Calculations on Th3Ge2 (space group P4/mbm) (-1.5% biaxial strain in the (001) plane) with r2SCAN yield a lattice constant a of 7.878 Å, a lattice constant c of 4.223 Å, a density of 10.66 g/cm³, a mean distance to the nearest neighbour of 2.928 Å, a shortest distance from Th to its first shell of neighbours of 3.084 Å and a longest distance from Th to its first shell of neighbours of 3.585 Å. As measured, unstrained Th3Ge2 (Th3Si2 type, P4/mbm) has a = 7.971 Å and a density of 10.54 g/cm³ (X-ray).
With LDA, we obtain for hafnium tantalum niobium nitride (HfTaNb₂N₄) (space group P2/m) (under 5 GPa pressure) a lattice constant a of 5.334 Å, a lattice constant b of 3.093 Å, a lattice constant c of 5.336 Å, a density of 12.04 g/cm³, a mean distance to the nearest neighbour of 2.167 Å and a shortest distance from N to its first shell of neighbours of 2.153 Å.
With r2SCAN, we obtain for vacancy-ordered double perovskite Cs2SnCl6 (space group Fm-3m) (at 2 GPa) a lattice constant a of 10.09 Å, a density of 3.865 g/cm³, a mean distance to the nearest neighbour of 2.694 Å, a shortest distance from Sn to its first shell of neighbours of 2.444 Å, a longest distance from Sn to its first shell of neighbours of 2.444 Å and a change in volume of -10.91 %. Experiment gives Cs2SnCl6 (K2PtCl6 type, Fm-3m) at ambient pressure a = 10.35 Å.
Calculations on indium gallium phosphide (InGa₂P₃) (space group Imm2) with PBEsol yield a lattice constant a of 3.937 Å, a lattice constant b of 11.83 Å, a lattice constant c of 5.595 Å, a density of 4.425 g/cm³, a mean distance to the nearest neighbour of 2.381 Å and a shortest distance from Ga to its first shell of neighbours of 2.353 Å.
Calculations on HfSSe (space group C2/m) (under 3 GPa pressure) with PBE+D3(BJ) yield a lattice constant a of 12.98 Å, a lattice constant b of 3.605 Å, a lattice constant c of 6.232 Å, a density of 7.459 g/cm³, a mean distance to the nearest neighbour of 2.561 Å and a shortest distance from Hf to its first shell of neighbours of 2.522 Å.
With PBE, we obtain for strontium zirconium tin oxide (Sr₂ZrSnO₆) (space group P4/mmm) (under 3 GPa pressure) a lattice constant a of 4.128 Å, a lattice constant c of 8.191 Å, a density of 5.724 g/cm³, a mean distance to the nearest neighbour of 2.217 Å, a shortest distance from Sn to its first shell of neighbours of 2.027 Å and a longest distance from Sn to its first shell of neighbours of 2.064 Å.
With PBEsol, we obtain for InGa2PAs2 (space group Imm2) a lattice constant a of 4.037 Å, a lattice constant b of 4.053 Å, a lattice constant c of 17.26 Å, a density of 5.117 g/cm³, a mean distance to the nearest neighbour of 2.448 Å and a shortest distance from Ga to its first shell of neighbours of 2.395 Å.
With PBE, we obtain for copper tantalum niobium sulfide (Cu₂TaNbS₆) (space group Pmc2₁) (under uniaxial strain of +0.8% in the [010] direction) a lattice constant a of 3.517 Å, a lattice constant b of 12.08 Å, a lattice constant c of 9.585 Å, a density of 4.840 g/cm³, a mean distance to the nearest neighbour of 2.293 Å and a shortest distance from Ta to its first shell of neighbours of 2.296 Å.
Calculations on 18H-SiC (space group P3m1) (-1% biaxial strain in the (11-20) plane) with PBEsol yield a lattice constant a of 3.060 Å, a lattice constant c of 44.91 Å, a density of 3.269 g/cm³, a mean distance to the nearest neighbour of 1.872 Å, a shortest distance from Si to its first shell of neighbours of 1.871 Å and a longest distance from Si to its first shell of neighbours of 1.881 Å. When unstrained SiC (4-layer polytype, P63mc) is measured, the density is 3.21 g/cm³ (ceramic, sintered, mixed 4H/6H, powder with 0.6 wt% O). When unstrained SiC (α, 19-layer, P3m1) is measured, a = 3.073, c = 47.75 Å.
Calculations on WMoSeTe₃ (space group P3m1) (biaxial ε∥ = -3%, (0001) plane) with rev-vdW-DF2 yield a lattice constant a of 3.373 Å, a lattice constant c of 14.02 Å, a density of 8.915 g/cm³, a mean distance to the nearest neighbour of 2.658 Å, a shortest distance from Se to its first shell of neighbours of 2.545 Å and a longest distance from Se to its first shell of neighbours of 2.545 Å.
Calculations on stannite Cu₂CdSnSe₄ (space group I4̄2m) (biaxial ε∥ = +2%, (001) plane) with PBE yield a lattice constant a of 6.027 Å, a lattice constant c of 11.29 Å, a density of 5.457 g/cm³, a mean distance to the nearest neighbour of 2.508 Å, a shortest distance from Cu to its first shell of neighbours of 2.455 Å and a longest distance from Cu to its first shell of neighbours of 2.455 Å. In experiments on unstrained Cu2CdSnSe4 (tetragonal, I-42m), a = 5.826 Å and the density is 5.76 g/cm³ (experimental).
With PBEsol, we obtain for lithium lanthanum molybdenum oxide (LiLaMo₂O₈) (space group I4̄) (under 2 GPa pressure) a lattice constant a of 5.232 Å, a lattice constant c of 11.17 Å, a density of 5.058 g/cm³, a mean distance to the nearest neighbour of 1.884 Å, a shortest distance from O to its first shell of neighbours of 1.776 Å and a longest distance from O to its first shell of neighbours of 1.782 Å.